Simulation summary

[DFT-HSE06] CsAgMoS4 [No. 82]: calculated minimum vertical gap between the valence and conduction bands = 2.46 eV
[DFT-r2SCAN] Cu2HfO4 [No. 13]: mean atomic volume = 12 Å3/atom